Simulation summary

Crystal & Symmetry & Case & Functional & Remark & Result \\
\hline
BaPb2F6 & Immm & - & PET-MAD-S 1.6 (machine-learned potential) & - & atomic volume 18.2 Å³ per atom \\
AgSbSn2 & P4/mmm & - & LDA & - & atomic volume 23.4 Å³ per atom \\
rhombohedral La$_6$BiSe$_{12}$ & R-3 & - & HSE06 & - & computed band gap 0.00 eV \\
tetragonal PdNi$_2$Al & P4/mmm & under uniaxial strain of -0.5% in the [001] direction & PBEsol & without LO-TO splitting & highest phonon wavenumber at q = 0 (without LO–TO splitting) 309 1/cm \\